Calculated properties

WO3 [Pm-3m], biaxially strained by +1.5% in the (001) plane, cell otherwise fixed by GGA-PBEsol (remark: without LO-TO splitting) → highest Γ-point phonon frequency 561 cm^-1
Co5Cu3 [P-6m2] by AM05 → D(E) averaged from about 0.2 eV below to about 0.2 eV above EF 0.852 states/eV per atom, spin polarization ratio near the Fermi energy -61.33 %, largest local spin magnetic moment μ_spin 1.652 Bohr magnetons